formula	symmetry	functional	remark	barrier to splitting adsorbed CH4 in r2SCAN [eV]	barrier to splitting gaseous CH4 in r2SCAN [eV]	energy of CH4's fragments side by side in r2SCAN [eV]	transition-state energy for splitting CH4 in r2SCAN [eV]
Pt3Ge(101)	I4/mcm, no. 140	DFT (r2SCAN)	on (101), next to Pt	0.73	0.648	-0.02	0.65
FeB-type titanium monosilicide(210)	-	DFT (r2SCAN)	on (210), C next to Ti, H to Si and Ti	1.24	1.08	0.81	1.08
Zr2CoCuSn2(10-12)	P3m1, no. 156	DFT (r2SCAN)	on the Co side of (10−12), C next to Zr, H to Co and Zr	0.60	0.273	-0.69	0.27
Y3Pd(010)	Pnma, no. 62	DFT (r2SCAN)	on (010), next to Y	0.69	0.533	-1.39	0.53